Calculations on palladium gallium antimonide (Pd8GaSb2) (C2/m, monoclinic) with r²SCAN yield an optical dielectric constant (real part, 633 nm) of -5.8 and an ε″(633 nm) of 19. Calculations on ruthenium silicide (Ru5Si3) (P6_3/mcm, hexagonal) with r²SCAN yield an optical dielectric constant (real part, 633 nm) of 2.6 and an ε″(633 nm) of 23. With r²SCAN, we obtain for GeLa2Ni2P (P-6m2, hexagonal) an optical dielectric constant (real part, 633 nm) of 3.1 and an ε″(633 nm) of 14. With r²SCAN, we obtain for the Nb-Mo-Ga compound Nb6Mo2Ga (P-3m1, trigonal) an optical dielectric constant (real part, 633 nm) of -6.8 and an ε″(633 nm) of 29. Calculations on the Fe-Pt compound Fe5Pt (P4/mmm, tetragonal) with r²SCAN yield an optical dielectric constant (real part, 633 nm) of -5.6 and an ε″(633 nm) of 23. Calculations on the Y-Ni-Au compound Y2NiAu (P2_1/m, monoclinic) with r²SCAN yield an optical dielectric constant (real part, 633 nm) of -4.5 and an ε″(633 nm) of 18. With r²SCAN, we obtain for hafnium zirconium tantalum nitride (Hf2ZrTaN) (P4/mmm, tetragonal) an optical dielectric constant (real part, 633 nm) of -1.2 and an ε″(633 nm) of 20. Calculations on the La-Cu-Ag compound La3Cu2Ag (P-3m1, trigonal) with r²SCAN yield an optical dielectric constant (real part, 633 nm) of -2.4 and an ε″(633 nm) of 14. With r²SCAN, we obtain for AsCu4Ge3La2 (P4mm, tetragonal) an optical dielectric constant (real part, 633 nm) of 5.4 and an ε″(633 nm) of 17. Calculations on the Mg-Cu-Ga compound MgCuGa2 (Cmcm, orthorhombic) with r²SCAN yield an optical dielectric constant (real part, 633 nm) of -4.9 and an ε″(633 nm) of 33. With r²SCAN, we obtain for CaGa2Al4 (P42/mnm) an optical dielectric constant (real part, 633 nm) of -23 and an ε″(633 nm) of 38. Calculations on ScTi2W (P4/mmm) with r²SCAN yield an optical dielectric constant (real part, 633 nm) of 5.6 and an ε″(633 nm) of 20. Calculations on the Ce-Al compound CeAl4 (I4/mmm, tetragonal) with r²SCAN yield an optical dielectric constant (real part, 633 nm) of 1.8 and an ε″(633 nm) of 25. Calculations on the La-Ni-Pd compound La2NiPd (Amm2, orthorhombic) with r²SCAN yield an optical dielectric constant (real part, 633 nm) of -3.9 and an ε″(633 nm) of 19. With r²SCAN, we obtain for the Ca-La-Ir-Zn compound CaLaIr2Zn (Imm2, orthorhombic) an optical dielectric constant (real part, 633 nm) of 1.9 and an ε″(633 nm) of 17. Calculations on the Y-Sn compound YSn2 (Cmcm, orthorhombic) with r²SCAN yield an optical dielectric constant (real part, 633 nm) of -3.4 and an ε″(633 nm) of 18.